Relaxed structures from a DFT study of interstitial Ta at the 1/2⟨111⟩ edge dislocation in Ta (Im-3m)

They can include metastable forms and reference structures, such as a clean host or a free molecule. Learned potentials proposed many of the starting structures, and made any amorphous part.

The defect in the perfect supercell (Ta217), relaxed in PBEsol with the first 34 atoms held:
217
Lattice="22.7373 0 0 11.3687 20.8855 4.0194 0 0 8.0389" pbc="T T T"
Ta 14.211 0 0
Ta 9.474 13.924 2.68
Ta 12.316 13.924 2.68
Ta 15.158 13.924 2.68
Ta 18 13.924 2.68
Ta 11.369 11.603 4.019
Ta 14.211 11.603 4.019
Ta 22.737 16.244 4.019
Ta 25.58 16.244 4.019
Ta 28.422 16.244 4.019
Ta 13.263 0 5.359
Ta 13.263 9.283 5.359
Ta 10.421 13.924 5.359
Ta 13.263 13.924 5.359
Ta 16.106 13.924 5.359
Ta 24.632 18.565 5.359
Ta 12.316 11.603 6.699
Ta 15.158 11.603 6.699
Ta 20.843 16.244 6.699
Ta 23.685 16.244 6.699
Ta 26.527 16.244 6.699
Ta 29.369 16.244 6.699
Ta 14.211 9.283 8.039
Ta 11.369 13.924 8.039
Ta 14.211 13.924 8.039
Ta 17.053 13.924 8.039
Ta 22.737 18.565 8.039
Ta 25.58 18.565 8.039
Ta 13.263 11.603 9.379
Ta 21.79 16.244 9.379
Ta 24.632 16.244 9.379
Ta 27.474 16.244 9.379
Ta 23.685 18.565 10.719
Ta 26.527 18.565 10.719
Ta 21.744 2.285 1.224
Ta 1.898 2.238 1.282
Ta 13.265 2.314 1.346
Ta 16.086 2.31 1.318
Ta 18.906 2.303 1.279
Ta 13.265 6.968 1.344
Ta 7.632 2.293 1.426
Ta 10.446 2.305 1.377
Ta 7.631 6.983 1.419
Ta 10.445 6.974 1.375
Ta 4.816 2.253 1.491
Ta 4.81 7.024 1.474
Ta 23.457 4.653 2.109
Ta 20.725 4.644 2.536
Ta 17.953 4.643 2.614
Ta 17.985 9.301 2.647
Ta 20.826 9.312 2.623
Ta 23.677 9.317 2.637
Ta 9.52 4.64 2.744
Ta 12.33 4.641 2.692
Ta 15.144 4.642 2.666
Ta 6.645 9.305 2.73
Ta 9.488 9.295 2.708
Ta 12.322 9.29 2.684
Ta 15.153 9.293 2.672
Ta 26.534 9.315 2.712
Ta 26.527 13.932 2.683
Ta 29.37 13.93 2.688
Ta 6.75 4.638 2.824
Ta 4.018 4.628 3.247
Ta 19.843 2.3 3.94
Ta 22.665 2.259 3.886
Ta 19.842 6.988 3.933
Ta 22.659 7.029 3.869
Ta 11.387 2.31 4.042
Ta 14.209 2.314 4.015
Ta 17.029 2.308 3.983
Ta 11.388 6.972 4.041
Ta 14.209 6.969 4.013
Ta 17.027 6.978 3.981
Ta 8.53 11.611 4.036
Ta 17.048 11.613 4.009
Ta 19.888 11.617 3.992
Ta 22.729 11.624 3.985
Ta 25.582 11.613 4.021
Ta 28.427 11.619 4.046
Ta 11.368 16.235 4.014
Ta 14.211 16.24 4.021
Ta 17.053 16.236 4.03
Ta 19.895 16.242 4.024
Ta 31.263 16.24 4.012
Ta 14.215 20.857 4.043
Ta 22.748 20.873 4.034
Ta 2.848 2.231 4.115
Ta 5.736 2.28 4.147
Ta 8.57 2.298 4.083
Ta 5.729 6.996 4.137
Ta 8.567 6.979 4.08
Ta 25.577 7.044 4.079
Ta 17.074 20.847 4.076
Ta 19.914 20.864 4.059
Ta 24.132 4.643 4.483
Ta 21.557 4.644 5.197
Ta 16.077 4.643 5.334
Ta 18.856 4.643 5.279
Ta 16.095 9.296 5.343
Ta 18.928 9.304 5.318
Ta 21.769 9.321 5.302
Ta 24.627 9.312 5.335
Ta 21.79 13.932 5.349
Ta 10.415 18.548 5.333
Ta 30.311 18.556 5.342
Ta 10.462 4.64 5.397
Ta 13.268 4.641 5.363
Ta 7.597 9.303 5.401
Ta 10.435 9.293 5.378
Ta 27.487 9.314 5.399
Ta 7.58 13.928 5.367
Ta 18.948 13.926 5.355
Ta 24.632 13.928 5.358
Ta 27.475 13.933 5.364
Ta 16.114 18.544 5.394
Ta 13.261 18.555 5.358
Ta 18.954 18.551 5.386
Ta 21.794 18.556 5.367
Ta 27.47 18.558 5.353
Ta 7.682 4.64 5.46
Ta 4.941 4.636 5.663
Ta 23.622 2.239 6.578
Ta 20.774 2.281 6.614
Ta 20.773 7.006 6.603
Ta 23.615 7.047 6.552
Ta 32.197 20.863 6.649
Ta 9.515 2.299 6.745
Ta 12.327 2.312 6.713
Ta 15.148 2.312 6.686
Ta 17.961 2.302 6.654
Ta 25.1 4.642 6.702
Ta 9.513 6.98 6.743
Ta 12.327 6.97 6.711
Ta 15.148 6.971 6.684
Ta 17.958 6.985 6.651
Ta 6.638 11.619 6.724
Ta 9.479 11.612 6.711
Ta 17.995 11.614 6.683
Ta 20.835 11.621 6.668
Ta 23.679 11.621 6.674
Ta 26.534 11.619 6.714
Ta 9.473 16.238 6.691
Ta 12.317 16.235 6.695
Ta 15.159 16.235 6.704
Ta 18.001 16.238 6.708
Ta 12.309 20.854 6.668
Ta 15.165 20.851 6.742
Ta 20.857 20.868 6.73
Ta 23.69 20.877 6.705
Ta 26.521 20.877 6.693
Ta 29.354 20.873 6.669
Ta 3.856 2.236 6.846
Ta 6.7 2.277 6.794
Ta 3.849 7.043 6.821
Ta 6.699 7.001 6.784
Ta 18.016 20.857 6.756
Ta 22.524 4.647 7.736
Ta 19.789 4.643 7.938
Ta 14.206 4.641 8.035
Ta 17.013 4.643 8
Ta 17.038 9.299 8.016
Ta 19.875 9.307 7.992
Ta 22.723 9.32 7.99
Ta 25.584 9.313 8.05
Ta 8.527 13.926 8.045
Ta 19.894 13.927 8.032
Ta 22.736 13.934 8.03
Ta 25.579 13.928 8.04
Ta 28.422 13.932 8.046
Ta 11.361 18.546 8.015
Ta 28.417 18.558 8.029
Ta 31.258 18.553 8.017
Ta 8.617 4.64 8.118
Ta 11.397 4.64 8.063
Ta 5.705 9.316 8.086
Ta 8.545 9.3 8.074
Ta 11.38 9.293 8.051
Ta 17.06 18.545 8.074
Ta 14.212 18.554 8.051
Ta 19.9 18.554 8.059
Ta 5.919 4.638 8.201
Ta 3.347 4.639 8.911
Ta 18.903 6.985 9.315
Ta 21.737 7.004 9.252
Ta 24.627 7.051 9.284
Ta 21.782 11.623 9.343
Ta 30.298 20.868 9.342
Ta 33.137 20.852 9.332
Ta 16.087 6.974 9.355
Ta 7.584 11.615 9.4
Ta 10.425 11.61 9.386
Ta 16.1 11.613 9.372
Ta 18.942 11.615 9.357
Ta 24.631 11.614 9.367
Ta 27.482 11.622 9.402
Ta 10.421 16.236 9.371
Ta 13.264 16.241 9.377
Ta 16.106 16.235 9.388
Ta 18.949 16.241 9.386
Ta 30.316 16.242 9.373
Ta 16.119 20.849 9.428
Ta 13.258 20.855 9.369
Ta 18.967 20.862 9.425
Ta 21.804 20.871 9.4
Ta 27.463 20.875 9.366
Ta 20.842 13.93 10.71
Ta 23.685 13.933 10.713
Ta 12.309 18.549 10.704
Ta 15.164 18.547 10.744
Ta 18.008 18.548 10.749
Ta 32.205 18.549 10.694
Ta 20.847 18.554 10.732
Ta 29.364 18.556 10.705
Ta 11.355 20.853 12.019
Ta 28.407 20.874 12.039
Ta 31.245 20.864 12.017

The defect in the perfect supercell (Ta217), relaxed in PBEsol with the first 34 atoms held:
217
Lattice="22.7373 0 0 11.3687 20.8855 4.0194 0 0 8.0389" pbc="T T T"
Ta 14.211 0 0
Ta 15.158 0 2.68
Ta 15.158 9.283 2.68
Ta 12.316 13.924 2.68
Ta 15.158 13.924 2.68
Ta 18 13.924 2.68
Ta 14.211 11.603 4.019
Ta 17.053 11.603 4.019
Ta 22.737 16.244 4.019
Ta 25.58 16.244 4.019
Ta 28.422 16.244 4.019
Ta 10.421 13.924 5.359
Ta 13.263 13.924 5.359
Ta 16.106 13.924 5.359
Ta 18.948 13.924 5.359
Ta 24.632 18.565 5.359
Ta 27.474 18.565 5.359
Ta 15.158 11.603 6.699
Ta 23.685 16.244 6.699
Ta 26.527 16.244 6.699
Ta 29.369 16.244 6.699
Ta 14.211 9.283 8.039
Ta 11.369 13.924 8.039
Ta 14.211 13.924 8.039
Ta 17.053 13.924 8.039
Ta 25.58 18.565 8.039
Ta 28.422 18.565 8.039
Ta 13.263 11.603 9.379
Ta 16.106 11.603 9.379
Ta 21.79 16.244 9.379
Ta 24.632 16.244 9.379
Ta 27.474 16.244 9.379
Ta 30.316 16.244 9.379
Ta 26.527 18.565 10.719
Ta 1.835 2.24 1.218
Ta 16.095 2.312 1.328
Ta 18.909 2.302 1.297
Ta 21.723 2.281 1.256
Ta 3.32 4.641 1.335
Ta 7.649 2.277 1.435
Ta 10.463 2.298 1.387
Ta 13.274 2.312 1.355
Ta 7.647 7.002 1.424
Ta 10.461 6.98 1.384
Ta 13.274 6.971 1.353
Ta 4.807 2.235 1.486
Ta 4.8 7.043 1.462
Ta 23.479 4.647 2.376
Ta 17.96 4.642 2.642
Ta 20.739 4.643 2.58
Ta 20.823 9.306 2.634
Ta 23.672 9.319 2.631
Ta 12.345 4.64 2.704
Ta 15.153 4.641 2.676
Ta 6.653 9.316 2.727
Ta 9.492 9.3 2.716
Ta 12.327 9.293 2.693
Ta 17.986 9.297 2.658
Ta 26.532 9.313 2.69
Ta 9.475 13.926 2.686
Ta 26.526 13.927 2.681
Ta 29.37 13.932 2.687
Ta 6.865 4.638 2.842
Ta 9.565 4.639 2.759
Ta 4.29 4.639 3.553
Ta 22.693 2.286 3.903
Ta 22.686 7.003 3.892
Ta 25.574 7.051 3.925
Ta 2.845 2.237 3.96
Ta 14.213 2.314 4.026
Ta 17.034 2.311 3.999
Ta 19.854 2.304 3.96
Ta 14.212 6.968 4.024
Ta 17.034 6.973 3.997
Ta 19.851 6.984 3.956
Ta 8.532 11.615 4.041
Ta 11.373 11.61 4.029
Ta 19.891 11.614 3.999
Ta 22.73 11.623 3.984
Ta 25.579 11.614 4.008
Ta 28.43 11.622 4.044
Ta 11.368 16.236 4.012
Ta 14.211 16.24 4.018
Ta 17.054 16.235 4.029
Ta 19.896 16.241 4.026
Ta 31.263 16.242 4.014
Ta 22.752 20.869 4.042
Ta 8.579 2.294 4.106
Ta 11.394 2.304 4.058
Ta 8.578 6.982 4.099
Ta 11.392 6.975 4.056
Ta 17.067 20.848 4.069
Ta 19.916 20.861 4.066
Ta 5.763 2.254 4.169
Ta 5.757 7.024 4.153
Ta 24.404 4.653 4.79
Ta 21.673 4.644 5.216
Ta 16.092 4.642 5.347
Ta 18.901 4.643 5.295
Ta 18.934 9.3 5.328
Ta 21.775 9.311 5.303
Ta 24.625 9.317 5.317
Ta 10.415 18.549 5.335
Ta 13.257 18.549 5.345
Ta 30.311 18.556 5.347
Ta 10.468 4.639 5.424
Ta 13.277 4.64 5.372
Ta 7.593 9.305 5.409
Ta 10.436 9.295 5.389
Ta 13.27 9.292 5.365
Ta 16.1 9.291 5.353
Ta 27.482 9.314 5.391
Ta 21.79 13.93 5.351
Ta 24.632 13.932 5.354
Ta 27.474 13.933 5.363
Ta 30.317 13.93 5.367
Ta 16.112 18.547 5.384
Ta 18.955 18.547 5.39
Ta 21.795 18.554 5.375
Ta 7.696 4.638 5.503
Ta 4.963 4.629 5.928
Ta 23.606 7.029 6.549
Ta 20.791 2.299 6.62
Ta 23.611 2.258 6.565
Ta 20.79 6.989 6.613
Ta 12.335 2.308 6.722
Ta 15.157 2.315 6.695
Ta 17.977 2.308 6.664
Ta 12.335 6.973 6.721
Ta 15.156 6.968 6.693
Ta 17.975 6.977 6.662
Ta 6.637 11.62 6.726
Ta 9.479 11.612 6.716
Ta 12.32 11.61 6.705
Ta 17.996 11.612 6.691
Ta 20.836 11.617 6.673
Ta 23.677 11.624 6.665
Ta 26.529 11.613 6.701
Ta 9.472 16.24 6.692
Ta 12.315 16.235 6.694
Ta 15.158 16.24 6.7
Ta 18 16.236 6.71
Ta 20.843 16.242 6.704
Ta 12.303 20.854 6.66
Ta 15.164 20.856 6.723
Ta 20.862 20.864 6.74
Ta 23.695 20.872 6.715
Ta 29.355 20.876 6.681
Ta 32.193 20.865 6.658
Ta 3.795 2.232 6.794
Ta 6.684 2.279 6.826
Ta 9.519 2.297 6.763
Ta 6.678 6.997 6.815
Ta 9.515 6.979 6.759
Ta 26.524 7.045 6.758
Ta 18.022 20.847 6.756
Ta 25.074 4.643 7.164
Ta 22.503 4.644 7.878
Ta 14.215 4.641 8.043
Ta 17.024 4.642 8.015
Ta 19.804 4.643 7.96
Ta 17.043 9.295 8.024
Ta 19.876 9.304 7.999
Ta 22.717 9.321 7.983
Ta 25.575 9.311 8.015
Ta 8.528 13.928 8.047
Ta 19.895 13.926 8.035
Ta 22.737 13.932 8.029
Ta 25.58 13.928 8.038
Ta 28.423 13.933 8.044
Ta 11.363 18.549 8.013
Ta 14.209 18.555 8.037
Ta 22.742 18.555 8.049
Ta 31.26 18.557 8.023
Ta 8.631 4.639 8.139
Ta 11.409 4.64 8.077
Ta 5.698 9.315 8.078
Ta 8.546 9.304 8.08
Ta 11.383 9.294 8.058
Ta 17.061 18.544 8.073
Ta 19.902 18.551 8.066
Ta 5.896 4.636 8.34
Ta 24.566 7.046 9.233
Ta 18.906 6.984 9.333
Ta 21.722 7.005 9.284
Ta 21.783 11.62 9.348
Ta 13.257 20.853 9.347
Ta 33.145 20.863 9.329
Ta 16.095 6.971 9.365
Ta 7.586 11.619 9.404
Ta 10.427 11.612 9.392
Ta 18.943 11.614 9.365
Ta 24.626 11.621 9.354
Ta 27.481 11.619 9.394
Ta 10.421 16.238 9.371
Ta 13.264 16.236 9.375
Ta 16.106 16.235 9.384
Ta 18.948 16.238 9.387
Ta 16.113 20.851 9.422
Ta 18.964 20.856 9.436
Ta 21.805 20.867 9.411
Ta 24.638 20.875 9.387
Ta 27.468 20.878 9.375
Ta 30.303 20.874 9.351
Ta 20.841 13.927 10.712
Ta 23.684 13.933 10.709
Ta 12.308 18.546 10.695
Ta 15.159 18.554 10.731
Ta 20.849 18.553 10.74
Ta 23.69 18.555 10.725
Ta 29.365 18.558 10.711
Ta 32.206 18.553 10.697
Ta 18.008 18.545 10.754
Ta 11.348 20.852 12.012
Ta 14.206 20.856 12.048
Ta 28.411 20.876 12.047
Ta 31.246 20.868 12.024

The defect in the perfect supercell (Ta217), relaxed in PBEsol with the first 37 atoms held:
217
Lattice="22.7373 0 0 11.3687 20.8855 4.0194 0 0 8.0389" pbc="T T T"
Ta 14.211 0 0
Ta 15.158 0 2.68
Ta 15.158 9.283 2.68
Ta 12.316 13.924 2.68
Ta 15.158 13.924 2.68
Ta 18 13.924 2.68
Ta 14.211 2.321 4.019
Ta 14.211 6.962 4.019
Ta 14.211 11.603 4.019
Ta 22.737 16.244 4.019
Ta 25.58 16.244 4.019
Ta 28.422 16.244 4.019
Ta 13.263 0 5.359
Ta 10.421 13.924 5.359
Ta 13.263 13.924 5.359
Ta 16.106 13.924 5.359
Ta 24.632 18.565 5.359
Ta 27.474 18.565 5.359
Ta 12.316 11.603 6.699
Ta 15.158 11.603 6.699
Ta 20.843 16.244 6.699
Ta 23.685 16.244 6.699
Ta 26.527 16.244 6.699
Ta 29.369 16.244 6.699
Ta 14.211 9.283 8.039
Ta 11.369 13.924 8.039
Ta 14.211 13.924 8.039
Ta 17.053 13.924 8.039
Ta 25.58 18.565 8.039
Ta 13.263 11.603 9.379
Ta 16.106 11.603 9.379
Ta 21.79 16.244 9.379
Ta 24.632 16.244 9.379
Ta 27.474 16.244 9.379
Ta 30.316 16.244 9.379
Ta 23.685 18.565 10.719
Ta 26.527 18.565 10.719
Ta 17.044 0.001 0.004
Ta 7.6 2.313 1.345
Ta 10.428 2.309 1.343
Ta 13.265 2.317 1.34
Ta 16.097 2.327 1.341
Ta 13.268 6.957 1.339
Ta 21.769 6.971 1.344
Ta 4.768 2.247 1.391
Ta 18.926 2.316 1.352
Ta 21.717 2.315 1.357
Ta 24.584 6.955 1.371
Ta 1.66 1.701 1.718
Ta 6.669 9.312 2.635
Ta 26.517 9.331 2.591
Ta 6.654 4.633 2.679
Ta 9.486 4.631 2.677
Ta 12.322 4.636 2.679
Ta 15.156 4.644 2.68
Ta 17.995 4.646 2.682
Ta 20.817 4.635 2.691
Ta 23.622 4.6 2.744
Ta 3.828 4.68 2.686
Ta 9.503 9.288 2.661
Ta 12.327 9.278 2.676
Ta 17.993 9.284 2.679
Ta 20.828 9.288 2.67
Ta 23.671 9.309 2.655
Ta 25.561 6.972 3.939
Ta 28.478 11.741 3.926
Ta 5.698 2.299 4.029
Ta 8.539 2.31 4.023
Ta 11.376 2.317 4.02
Ta 17.045 2.325 4.025
Ta 19.866 2.31 4.038
Ta 5.732 7.003 3.966
Ta 8.556 6.97 4.003
Ta 11.377 6.955 4.014
Ta 17.046 6.964 4.019
Ta 19.883 6.971 4.016
Ta 22.724 6.98 4.011
Ta 8.569 11.618 3.996
Ta 11.384 11.609 4.012
Ta 17.047 11.607 4.017
Ta 19.883 11.606 4.017
Ta 22.716 11.61 4.009
Ta 25.563 11.645 3.977
Ta 11.368 16.222 4.036
Ta 14.219 16.219 4.039
Ta 17.064 16.24 4.027
Ta 19.901 16.241 4.019
Ta 31.262 16.243 4.024
Ta 14.239 20.803 4.022
Ta 17.068 20.863 4.033
Ta 19.909 20.875 4.028
Ta 22.746 20.882 4.022
Ta 31.238 20.877 4.04
Ta 2.859 2.3 4.105
Ta 22.692 2.28 4.074
Ta 34.064 20.815 4.059
Ta 27.611 9.628 5.14
Ta 7.605 4.644 5.349
Ta 4.8 4.676 5.297
Ta 7.66 9.31 5.327
Ta 10.445 9.288 5.347
Ta 21.768 9.291 5.347
Ta 24.606 9.344 5.306
Ta 7.592 13.94 5.349
Ta 24.618 13.945 5.346
Ta 27.469 13.965 5.348
Ta 16.096 0.003 5.364
Ta 10.426 4.635 5.358
Ta 13.266 4.638 5.359
Ta 16.1 4.646 5.359
Ta 21.767 4.646 5.362
Ta 24.592 4.591 5.362
Ta 18.936 4.65 5.363
Ta 13.272 9.278 5.359
Ta 16.102 9.287 5.358
Ta 18.94 9.289 5.356
Ta 18.944 13.923 5.358
Ta 21.78 13.926 5.354
Ta 10.392 18.523 5.384
Ta 13.277 18.48 5.377
Ta 16.123 18.534 5.377
Ta 18.964 18.555 5.367
Ta 21.799 18.563 5.362
Ta 30.299 18.557 5.371
Ta 26.782 7.623 6.298
Ta 23.624 2.232 6.729
Ta 3.836 2.315 6.674
Ta 6.651 2.309 6.696
Ta 9.482 2.312 6.703
Ta 12.321 2.318 6.7
Ta 15.154 2.325 6.7
Ta 17.99 2.326 6.707
Ta 20.814 2.317 6.72
Ta 6.704 6.959 6.687
Ta 9.496 6.964 6.688
Ta 12.325 6.954 6.698
Ta 15.157 6.965 6.699
Ta 17.993 6.972 6.697
Ta 20.82 6.968 6.694
Ta 23.65 7.032 6.651
Ta 6.663 11.647 6.672
Ta 9.492 11.609 6.686
Ta 17.992 11.604 6.697
Ta 20.826 11.612 6.691
Ta 23.667 11.632 6.682
Ta 26.512 11.688 6.683
Ta 9.462 16.229 6.707
Ta 12.321 16.206 6.71
Ta 15.172 16.222 6.712
Ta 18.01 16.241 6.704
Ta 18.023 20.875 6.712
Ta 20.851 20.879 6.703
Ta 23.691 20.881 6.701
Ta 29.348 20.877 6.712
Ta 32.135 20.855 6.732
Ta 15.184 20.823 6.752
Ta 12.194 20.572 6.9
Ta 3.282 5.641 7.457
Ta 8.554 4.638 8.036
Ta 11.377 4.631 8.04
Ta 14.211 4.641 8.039
Ta 19.866 4.643 8.043
Ta 17.045 4.65 8.038
Ta 22.669 4.694 8.011
Ta 8.553 9.289 8.019
Ta 11.378 9.28 8.035
Ta 17.044 9.285 8.037
Ta 19.881 9.293 8.031
Ta 22.721 9.302 8.027
Ta 5.728 9.354 8
Ta 25.548 9.357 8.04
Ta 8.532 13.924 8.031
Ta 19.889 13.926 8.039
Ta 22.726 13.927 8.031
Ta 25.57 13.948 8.02
Ta 28.423 13.946 8.02
Ta 17.075 18.557 8.05
Ta 19.907 18.561 8.041
Ta 22.744 18.56 8.042
Ta 28.407 18.558 8.047
Ta 5.745 4.581 8.072
Ta 11.321 18.444 8.121
Ta 14.228 18.524 8.08
Ta 31.226 18.549 8.061
Ta 2.418 3.687 8.596
Ta 24.618 11.636 9.35
Ta 27.473 11.643 9.325
Ta 4.798 7.047 9.356
Ta 7.607 6.963 9.36
Ta 10.432 6.955 9.372
Ta 16.101 6.965 9.378
Ta 18.939 6.969 9.375
Ta 7.601 11.617 9.353
Ta 10.439 11.606 9.366
Ta 18.94 11.605 9.377
Ta 21.776 11.606 9.368
Ta 10.411 16.211 9.403
Ta 13.273 16.227 9.398
Ta 16.121 16.238 9.384
Ta 18.956 16.242 9.38
Ta 16.12 20.856 9.405
Ta 18.963 20.879 9.389
Ta 21.798 20.883 9.38
Ta 30.289 20.878 9.398
Ta 33.123 20.856 9.422
Ta 13.271 20.833 9.466
Ta 9.484 13.922 10.714
Ta 20.835 13.925 10.717
Ta 23.67 13.929 10.713
Ta 26.519 13.942 10.697
Ta 29.386 13.962 10.688
Ta 15.172 18.53 10.748
Ta 18.015 18.561 10.729
Ta 20.851 18.562 10.72
Ta 29.353 18.56 10.73
Ta 32.191 18.551 10.742
Ta 12.317 18.525 10.768
